First-principles data

Calculations on an In atom (bonded to 6 O; 2.85 Å from the defect) at an O vacancy holding one H (charge +1; as H on metal; the missing O was bonded to 2 In and 2 Ga; nearest metals In at 2.2 Å, Ga at 2.4 Å, Ga at 2.4 Å, In at 2.8 Å and Ga at 3.4 Å) in amorphous ternary oxide containing indium and gallium in a mole ratio of 1 to 1 with r2SCAN meta-GGA (remark: such values missed their lab check, which had only other elements; a learned potential made the glass) yield a quadrupole coupling constant C_Q of ¹¹⁵In of -299 MHz and a quadrupole asymmetry parameter η of 0.48.

With LAK on r2SCAN geometries, we obtain for an In atom (neighbours O at 2.11, 2.14, 2.32, 2.43 and 2.56 Å; H at 1.79 Å; nearest metal Ga at 3.01 Å; 1.79 Å from the defect) at interstitial H (charge -1; as H on metal; nearest metals In at 1.8 Å, Ga at 2.8 Å, In at 3.1 Å, In at 3.1 Å and Zn at 3.2 Å) in underdense amorphous InGaZnO4 of density 4.75 g/cm³ (remark: such values missed their lab check, which had only other elements; a learned potential made the glass; usually not the lowest form at this charge) a quadrupole coupling constant C_Q of ¹¹⁵In of 417 MHz and a quadrupole asymmetry parameter η of 0.80.

With r2SCAN meta-GGA, we obtain for an In atom (bonded to 6 O at 2.14 to 2.32 Å) in amorphous In2O3 (pristine structure from quench run 2) (remark: such values missed their lab check, which had only other elements; a learned potential made the glass; the sign means little, as η is near 1) a quadrupole coupling constant C_Q of ¹¹⁵In of 109 MHz and a quadrupole asymmetry parameter η of 0.91.

Calculations on an In atom (bonded to 6 O; to 5 O without the defect; 2.77 Å from the defect) at interstitial H (charge -1; as a hydroxyl; nearest metals In at 2.6 Å, Zn at 2.7 Å, In at 2.8 Å, Zn at 2.8 Å and Zn at 2.9 Å) in amorphous ternary oxide containing indium and zinc in a mole ratio of 1 to 2 with HSE06 on r2SCAN geometries (remark: such values missed their lab check, which had only other elements; a learned potential made the glass; metals trap two of the electrons, and in HSE06 such forms are almost never as stable as charge +1; includes a lasting rearrangement of the glass) yield a quadrupole coupling constant C_Q of ¹¹⁵In of -203 MHz.

Calculations on an In atom (bonded to 6 O; 3.47 Å from the defect) at an O vacancy (charge +2; the missing O was bonded to 1 In and 2 Ga; nearest metals Ga at 2.6 Å, In at 2.7 Å, Ga at 2.8 Å, Zn at 3.3 Å and Ga at 3.3 Å) in a-InGaZnO (In:Ga:Zn = 2:1:2) with r2SCAN meta-GGA (remark: such values missed their lab check, which had only other elements; a learned potential made the glass) yield a quadrupole coupling constant C_Q of ¹¹⁵In of -147 MHz and a quadrupole asymmetry parameter η of 0.69.

With r2SCAN meta-GGA, we obtain for an In atom (bonded to 6 O; 3.75 Å from the defect) at an O vacancy holding two H (charge +2; as one H on metal and a hydroxyl; the missing O was bonded to 3 In; nearest metals In at 1.9 Å, In at 2.1 Å, In at 2.3 Å, In at 3.1 Å and Ga at 3.3 Å) in amorphous In-Ga-Zn oxide (In:Ga:Zn = 2:1:1) (remark: such values missed their lab check, which had only other elements; a learned potential made the glass) a quadrupole coupling constant C_Q of ¹¹⁵In of 198 MHz and a quadrupole asymmetry parameter η of 0.67.

With LAK on r2SCAN geometries, we obtain for an In atom (bonded to 6 O; 3.17 Å from the defect) at an O vacancy holding two H (charge +2; as one H on metal and a hydroxyl; the missing O was bonded to 2 In and 1 Zn; nearest metals In at 2.0 Å, In at 2.1 Å, Zn at 2.3 Å, In at 3.2 Å and Zn at 3.3 Å) in a-InGaZnO (In:Ga:Zn = 5:1:3) (remark: such values missed their lab check, which had only other elements; a learned potential made the glass) a quadrupole coupling constant C_Q of ¹¹⁵In of 102 MHz.

Calculations on an In atom (bonded to 6 O; 3.67 Å from the defect) at interstitial H (charge -1; as a hydroxyl; nearest metals Ga at 2.5 Å, In at 2.5 Å, Ga at 2.6 Å, Ga at 3.0 Å and Ga at 3.0 Å) in a-InGaZnO (In:Ga:Zn = 2:3:1) with LAK on r2SCAN geometries (remark: such values missed their lab check, which had only other elements; a learned potential made the glass; it may ionize in a larger cell; metals trap two of the electrons, and in HSE06 such forms are almost never as stable as charge +1) yield a quadrupole coupling constant C_Q of ¹¹⁵In of 308 MHz.

With LAK on r2SCAN geometries, we obtain for an In atom (bonded to 5 O; 3.59 Å from the defect) at an O vacancy (charge 0; the missing O was bonded to 1 In and 2 Zn; nearest metals In at 1.7 Å, Zn at 1.7 Å, Zn at 2.6 Å, In at 3.5 Å and In at 3.6 Å) in amorphous ternary oxide containing indium and zinc in a mole ratio of 5 to 1 (remark: such values missed their lab check, which had only other elements; a learned potential made the glass) a quadrupole coupling constant C_Q of ¹¹⁵In of -106 MHz.

Calculations on an In atom (bonded to 5 O at 2.05 to 2.26 Å) in amorphous ternary oxide containing indium and gallium in a mole ratio of 1 to 2 (pristine structure from quench run 1) with HSE06 on r2SCAN geometries (remark: such values missed their lab check, which had only other elements; a learned potential made the glass) yield a quadrupole coupling constant C_Q of ¹¹⁵In of 290 MHz.

Calculations on an In atom (with a share of the trapped electrons; neighbours O at 2.10, 2.14, 2.19, 2.21 and 2.32 Å; nearest metal In at 3.00 Å; 2.23 Å from the defect) at an O vacancy (charge 0; the missing O was bonded to 3 In; nearest metals In at 1.8 Å, In at 2.2 Å, In at 2.3 Å, In at 2.8 Å and Ga at 3.8 Å) in amorphous ternary oxide containing indium and gallium in a mole ratio of 3 to 1 with HSE06 on r2SCAN geometries (remark: such values missed their lab check, which had only other elements; a learned potential made the glass) yield a quadrupole coupling constant C_Q of ¹¹⁵In of -177 MHz and a quadrupole asymmetry parameter η of 0.42.

Calculations on an In atom (bonded to 5 O; 3.80 Å from the defect) at interstitial H (charge -1; as H on metal; nearest metals Zn at 1.7 Å, In at 2.0 Å, Zn at 2.5 Å, Ga at 3.1 Å and Zn at 3.1 Å) in a-InGaZnO (In:Ga:Zn = 1:1:2) with HSE06 on r2SCAN geometries (remark: such values missed their lab check, which had only other elements; a learned potential made the glass; usually not the lowest form at this charge; the sign means little, as η is near 1) yield a quadrupole coupling constant C_Q of ¹¹⁵In of 194 MHz.

With r2SCAN with semicore states, we obtain for an In atom (bonded to 5 O at 2.07 to 2.18 Å) in a-InGaZnO (In:Ga:Zn = 5:1:6) (pristine structure from quench run 4) (remark: such values missed their lab check, which had only other elements; a learned potential made the glass) a quadrupole coupling constant C_Q of ¹¹⁵In of 259 MHz.

Calculations on an In atom (bonded to 5 O at 2.06 to 2.27 Å) in a-InGaZnO (In:Ga:Zn = 2:1:3) (pristine structure from quench run 1) with r2SCAN with semicore states (remark: such values missed their lab check, which had only other elements; a learned potential made the glass) yield a quadrupole coupling constant C_Q of ¹¹⁵In of -254 MHz.

Calculations on an In atom (bonded to 6 O; 3.53 Å from the defect) at an O vacancy holding one H (charge -1; as H on metal; the missing O was bonded to 2 In and 1 Ga; nearest metals In at 1.4 Å, In at 1.9 Å, Ga at 2.2 Å, In at 3.4 Å and In at 3.4 Å) in amorphous ternary oxide containing indium and gallium in a mole ratio of 2 to 1 with r2SCAN meta-GGA (remark: such values missed their lab check, which had only other elements; a learned potential made the glass; metals trap two of the electrons, and in HSE06 such forms are almost never as stable as charge +1) yield a quadrupole coupling constant C_Q of ¹¹⁵In of -89 MHz and a quadrupole asymmetry parameter η of 0.18.

Calculations on an In atom (bonded to 6 O; 2.60 Å from the defect) at interstitial H (charge -1; as a hydroxyl; nearest metals Zn at 2.2 Å, In at 2.4 Å, In at 2.6 Å, In at 2.7 Å and Ga at 3.0 Å) in a-InGaZnO (In:Ga:Zn = 3:1:2) with r2SCAN meta-GGA (remark: such values missed their lab check, which had only other elements; a learned potential made the glass; metals trap two of the electrons, and in HSE06 such forms are almost never as stable as charge +1) yield a quadrupole coupling constant C_Q of ¹¹⁵In of -217 MHz and a quadrupole asymmetry parameter η of 0.48.

With LAK on r2SCAN geometries, we obtain for an In atom (bonded to 4 O at 2.03 to 2.12 Å) in a-InGaZnO (In:Ga:Zn = 4:2:3) (pristine structure from quench run 3) (remark: such values missed their lab check, which had only other elements; a learned potential made the glass) a quadrupole coupling constant C_Q of ¹¹⁵In of 330 MHz.

Calculations on an In atom (bonded to 6 O; 3.38 Å from the defect) at interstitial H (charge -1; as H on metal; nearest metals Ga at 1.7 Å, In at 1.8 Å, Zn at 2.7 Å, In at 3.2 Å and In at 3.3 Å) in a-InGaZnO (In:Ga:Zn = 3:1:1) with r2SCAN meta-GGA (remark: such values missed their lab check, which had only other elements; a learned potential made the glass; usually not the lowest form at this charge) yield a quadrupole coupling constant C_Q of ¹¹⁵In of 171 MHz and a quadrupole asymmetry parameter η of 0.39.

Calculations on an In atom (bonded to 5 O; 3.69 Å from the defect) at interstitial H (charge -1; as H on metal; nearest metals Zn at 1.7 Å, In at 1.8 Å, Zn at 2.7 Å, Zn at 2.8 Å and Zn at 2.8 Å) in amorphous ternary oxide containing indium and zinc in a mole ratio of 1 to 1 with LAK on r2SCAN geometries (remark: such values missed their lab check, which had only other elements; a learned potential made the glass; usually not the lowest form at this charge; the sign means little, as η is near 1) yield a quadrupole coupling constant C_Q of ¹¹⁵In of 254 MHz.

With HSE06 on r2SCAN geometries, we obtain for an In atom (neighbours O at 2.05, 2.21, 2.24 and 2.30 Å; H at 1.72 Å; nearest metal Zn at 3.02 Å; 1.72 Å from the defect) at an O vacancy holding two H (charge 0; as two H on metals; the missing O was bonded to 1 In, 1 Ga and 2 Zn; nearest metals Ga at 1.8 Å, Zn at 1.8 Å, Zn at 2.5 Å, In at 2.9 Å and Zn at 3.5 Å) in a-InGaZnO (In:Ga:Zn = 1:3:6) (remark: such values missed their lab check, which had only other elements; a learned potential made the glass; includes a lasting rearrangement of the glass) a quadrupole coupling constant C_Q of ¹¹⁵In of -595 MHz and a quadrupole asymmetry parameter η of 0.70.

With HSE06 on r2SCAN geometries, we obtain for an In atom (bonded to 6 O; 2.38 Å from the defect) at interstitial H (charge -1; as a hydroxyl; nearest metals In at 2.4 Å, In at 2.5 Å, In at 2.8 Å, In at 2.9 Å and In at 2.9 Å) in amorphous In-Ga-Zn oxide (In:Ga:Zn = 4:1:1) (remark: such values missed their lab check, which had only other elements; a learned potential made the glass; it may ionize in a larger cell; metals trap two of the electrons, and in HSE06 such forms are almost never as stable as charge +1; includes a lasting rearrangement of the glass) a quadrupole coupling constant C_Q of ¹¹⁵In of 122 MHz.

With r2SCAN meta-GGA, we obtain for an In atom (bonded to 6 O at 2.09 to 2.25 Å) in a-InGaZnO (In:Ga:Zn = 10:1:1) (pristine structure from quench run 2) (remark: such values missed their lab check, which had only other elements; a learned potential made the glass) a quadrupole coupling constant C_Q of ¹¹⁵In of 134 MHz and a quadrupole asymmetry parameter η of 0.82.

Calculations on an In atom (bonded to 5 O; 2.83 Å from the defect) at interstitial H (charge -1; as H on metal; nearest metals Zn at 1.7 Å, Zn at 1.7 Å, In at 2.8 Å, Ga at 3.0 Å and Zn at 3.4 Å) in a-InGaZnO (In:Ga:Zn = 1:1:4) with LAK on r2SCAN geometries (remark: such values missed their lab check, which had only other elements; a learned potential made the glass; usually not the lowest form at this charge; the sign means little, as η is near 1) yield a quadrupole coupling constant C_Q of ¹¹⁵In of -220 MHz.

With HSE06 on r2SCAN geometries, we obtain for an In atom (bonded to 6 O; 3.04 Å from the defect) at interstitial H (charge +1; as a hydroxyl; nearest metals Zn at 2.3 Å, In at 2.6 Å, In at 2.7 Å, In at 2.8 Å and In at 2.8 Å) in amorphous ternary oxide containing indium and zinc in a mole ratio of 2 to 1 (remark: such values missed their lab check, which had only other elements; a learned potential made the glass) a quadrupole coupling constant C_Q of ¹¹⁵In of -190 MHz.